Compound, Symmetry, Case, Method, Result
AlRhLa₂, Amm2, -, r2SCAN, imaginary part of the interband dielectric function at 3 eV 10; imaginary part of the interband dielectric function at 5 eV 6.7
InCa₂O₃F, P4/nmm, -, r2SCAN with spin–orbit coupling, valence-band spin splitting 0.00 meV; valence-band spin-splitting constant 0.00 eV Å; conduction-band spin splitting 0.00 meV; spin-splitting strength α in the conduction band 0.00 eV Å
NbTl₂SCl₅, I4mm, -, r2SCAN+rVV10, hole effective mass mh* in the (001) plane 0.73 m0; hole eff. mass (c direction) 2.1 m0
Fe₅YP₃, Pnma, -, r2SCAN, logarithmic volume derivative of the magnetic moment 1.18; modulus of hydrostatic compression 125 GPa
GaBa₄O, Pmn2₁, -, r2SCAN, average Bader volume per Ba atom 41.5 Å^3; average Bader volume per Ga atom 58.5 Å^3; average Bader volume per O atom 18.5 Å^3
CaBrCl, P3m1, -, HSE06, calculated energy gap 6.22 eV
C18H32N8O2, P-1, -, r2SCAN+rVV10, E_f -0.16 eV/atom
PtGeBi, P213, -, r2SCAN, average partial charge on platinum by Bader partitioning -0.92 e; average partial charge on germanium by Bader partitioning 0.38 e; average partial charge on bismuth by Bader partitioning 0.54 e
SnGeF₆, C2/m, 119Sn Mössbauer spectrum, r2SCAN, δ(Sn) relative to CaSnO₃ or SnO₂ 4.74 mm/s; Sn Mössbauer ΔEQ -0.58 mm/s; EFG tensor eigenvalue Vzz for Sn 7.01 ×10²¹ V/m²; η of the EFG at Sn 0.12
C₁₇H₁₂ClNO₂, P1̄, -, r2SCAN+rVV10 shifted to the HSE06 gap, calculated optical absorption onset relative to Eg 0.12 eV; direct-transition absorption onset at α = 10 × 10⁴ cm⁻¹ 2.52 eV; α at 589 nm (direct transitions only) 0.00 per μm; photovoltaic efficiency limit of a 0.5 μm film from direct optical transitions 12.0 %
MgNa₄F₆, R3̄c, -, r2SCAN, energy separation ΔE to the next valence band 0.00 eV
Ga₂PdSr, R3̄m, -, r2SCAN, 4d-projected local density of states at the Fermi level per eV per strontium atom 0.54; 4d-projected local density of states at the Fermi level per eV per palladium atom 0.31; 4s-projected local density of states at the Fermi level per eV per gallium atom 0.051; 4p-projected local density of states at the Fermi level per eV per gallium atom 0.56
AgPt₃La₂Si₄, P4̄m2, -, r2SCAN, calculated band gap with SOC 0.00 eV
Cu₂Ba₂TeSeF₂, P4mm, -, r2SCAN, V/N 21.8 Å3/atom
In₃RhSc₄, P4/mmm, -, r2SCAN, average Bader volume per Sc atom 12.8 Å^3; average Bader volume per Rh atom 25.2 Å^3; average Bader volume per In atom 30.4 Å^3
PuCaNaF₆, P3, -, r2SCAN+U, electron occupation of the 6d subshell per plutonium atom 0.9; occupied Pu 6d band centre relative to the VBM -6.31 eV; electron occupation of the 5f subshell per plutonium atom 5.1; occupied Pu 5f band centre relative to the VBM -0.69 eV; electron occupation of the 2p subshell per fluorine atom 5.6; occupied F 2p band centre relative to the VBM -5.40 eV